We ran r²SCAN on Ti4NiH5 in P-4m2 and found that its volume is 8.9 Å³ per atom.

When NbBeZnB2 in I-4m2 is calculated with r²SCAN, the formation energy is -0.22 eV per atom.

When CaNi4As2 in P42/mnm is calculated with r²SCAN+rVV10, from the Fermi surface, the mean plasma frequency is 3.14 eV.

When CsHI2 in I4/mcm is calculated with rev-vdW-DF2, the volume is 40.8 Å³ per atom.

When NH4ClO3 in R3m is calculated with BSE on r²SCAN, the depth of the Cl K edge's first peak under the conduction band by the Bethe-Salpeter equation is 5.2 eV.

We ran r²SCAN on PdTeSe in P3m1 and found that its volume is 22.5 Å³ per atom.

We ran PBEsol, for the best-conducting or the mean polarisation on BaBi2Sb in P4/mmm (wavelength: 532, thickness: 10) and found that its energy of the lowest plasmon for the best-conducting or the mean polarisation is 10.76 eV.

When PtHgCd2 in I4/mmm is calculated with r²SCAN, the density is 13.71 g/cm³, the energy above competing phases is 137 meV/atom, the cohesive energy is 2.21 eV/atom and the states at Fermi level is 0.31 per eV per atom.